NbRh (110) surface (space group Pmma), 6.5 Å film by PET-MAD-S 1.6 (machine-learned potential) → E$_{surf}$ 2.71 J/m^2
CaTl$_{2}$I$_{4}$ (100) surface (space group C2/m), 19.6 Å film by r2SCAN (remark: doubtful: it includes the strain energy of another functional's geometry) → E$_{surf}$ 0.06 J/m^2
AcTlSe2 (space group R-3m), (11-20) surface, 6.8 Å film by r2SCAN → E$_{surf}$ 0.69 J/m^2
RbAgF2 (space group R-3m), (10-10) surface, 11.8 Å film by HSEsol+SOC (remark: doubtful: it includes the strain energy of another functional's geometry) → E$_{surf}$ 0.31 J/m^2
NiCu (10-10) surface (space group P6$_{3}$/mmc), 4.3 Å film by r2SCAN → E$_{surf}$ 1.90 J/m^2
CaAu3Sn3 (space group P21/m), (110) surface, 8.0 Å film by r2SCAN → E$_{surf}$ 0.55 J/m^2
ordered Sc$_{0.5}$In$_{0.5}$N (010) surface (space group Pmc2$_{1}$), 12.2 Å film by r2SCAN → E$_{surf}$ 1.44 J/m^2
Cs3BAs2 (space group C2/c), (110) surface, 20.2 Å film by HSE06 → E$_{surf}$ 0.16 J/m^2
NiSn (11-20) surface (space group P6$_{3}$/mmc), 13.7 Å film by PBEsol → E$_{surf}$ 1.44 J/m^2
TiMnIrZn (space group F-43m), (110) surface, 8.5 Å film by MACE-MPA-0 (machine-learned potential) → E$_{surf}$ 1.83 J/m^2
Mn$_{2}$AuC (11-20) surface (space group R-3m), 5.8 Å film by HSE03 (remark: doubtful: it includes the strain energy of another functional's geometry) → E$_{surf}$ 1.63 J/m^2
Ba$_{2}$IrPdIn$_{4}$ (010) surface (space group Amm2), 9.0 Å film by PET-OMat-S (machine-learned potential) → E$_{surf}$ 0.69 J/m^2
TiAu$_{3}$Zn$_{2}$ (110) surface (space group P4/mmm), 8.6 Å film by HSE06 (remark: doubtful: it includes the strain energy of another functional's geometry) → E$_{surf}$ 1.11 J/m^2
YInO3 (space group Pnma), (001) surface, 5.5 Å film by SG4 (remark: doubtful: it includes the strain energy of another functional's geometry) → E$_{surf}$ 1.27 J/m^2
LaY4As5 (space group C2/m), (100) surface, 11.9 Å film by PBEsol → E$_{surf}$ 1.71 J/m^2
K$_{3}$F$_{2}$Br (100) surface (space group Immm), 12.8 Å film by rev-vdW-DF2 (remark: doubtful: it includes the strain energy of another functional's geometry) → E$_{surf}$ 0.36 J/m^2
Zr$_{2}$N$_{2}$O (100) surface (space group C2/m), 9.5 Å film by r2SCAN → E$_{surf}$ 1.12 J/m^2
Ca$_{6}$AuSb$_{2}$ (10-10) surface (space group P-62m), 21.3 Å film by HISS (remark: doubtful: it includes the strain energy of another functional's geometry) → E$_{surf}$ 0.54 J/m^2
Sr$_{2}$HgAsSb (110) surface (space group Cmc2$_{1}$), 8.8 Å film by MACE-MPA-0 (machine-learned potential) → E$_{surf}$ 0.65 J/m^2
Au$_{2}$Ag (001) surface (space group I4/mmm), 12.3 Å film by EAM (force field) → E$_{surf}$ 1.33 J/m^2
IrPt (001) surface (space group I4$_{1}$/amd), 3.9 Å film by HSE06 (remark: doubtful: it includes the strain energy of another functional's geometry) → E$_{surf}$ 2.62 J/m^2
TiCo$_{8}$ (100) surface (space group I4/mmm), 11.2 Å film by MEAM (force field) → E$_{surf}$ 2.34 J/m^2
CoNi2Al4 (space group C2/m), (100) surface, 13.1 Å film by vdW-DF3-opt2 (remark: doubtful: it includes the strain energy of another functional's geometry) → E$_{surf}$ 1.67 J/m^2
Ga$_{3}$N$_{2}$P (100) surface (space group Imm2), 10.2 Å film by r2SCAN → E$_{surf}$ 1.03 J/m^2
Ag$_{4}$SiSe$_{4}$ (010) surface (space group Cm), 17.6 Å film by HSE06 (remark: doubtful: it includes the strain energy of another functional's geometry) → E$_{surf}$ 0.17 J/m^2
Fe$_{2}$Ge (101) surface (space group I4/mmm), 11.3 Å film by MACE-MPA-0 (machine-learned potential) → E$_{surf}$ 1.78 J/m^2
Ti$_{2}$Ta$_{2}$NbRu$_{5}$ (110) surface (space group P4/mmm), 8.6 Å film by PBEsol → E$_{surf}$ 2.63 J/m^2
Gd$_{2}$Te$_{3}$ (100) surface (space group Pnma), 11.9 Å film by r2SCAN → E$_{surf}$ 0.31 J/m^2
BaFeP (space group P4/nmm), (100) surface, 9.5 Å film by HSE06 (remark: doubtful: it includes the strain energy of another functional's geometry) → E$_{surf}$ 1.05 J/m^2
TiRhCoSn (110) surface (space group F-43m), 8.7 Å film by LDA (remark: not the ground state; doubtful: it includes the strain energy of another functional's geometry) → E$_{surf}$ 1.69 J/m^2
TaW (100) surface (space group P-1), 10.5 Å film by r2SCAN+rVV10 → E$_{surf}$ 3.73 J/m^2
HfZrN2 (space group Pmmn), (100) surface, 14.1 Å film by MACE-MPA-0 (machine-learned potential) → E$_{surf}$ 2.19 J/m^2